First-principles data

When SrCaSe₄ (space group P4/nbm, no. 125) is calculated with DFT-PBEsol, the formation energy is -1.34 eV/atom.